crystal & space group & theory & remark & ΔE$_{mix}$ vs. Immm Rb$_2$PdS$_2$ and Immm Rb$_2$PdSe$_2$ [meV atom⁻¹] \\
\hline
Rb$_4$Pd$_2$Se$_3$S & No. 8 & r2SCAN+D3(BJ) & doubtful: it includes the strain energy of another functional's geometry & 3.924 \\
Rb2PdSeS & C2/m & r2SCAN+D3(BJ) & doubtful: it includes the strain energy of another functional's geometry & 5.915 \\